crystal & case & theory & remark & thermodynamically stable charge state for EF at the InP valence band maximum [e] & q(EF = E_CBM), InP [e] \\
\hline
dangling-bond center P2O≡In• near the interface between Al2O3 and an In-terminated InP(001) substrate & d = 0.4 Å into InP, measured from interface 1 (Al2O3 on the upper, cation-terminated (001) face of InP) & HSE06 hybrid DFT & one site in one model; shallow levels aren't counted; includes a wider rearrangement of the stack & 1 & 0.00 \\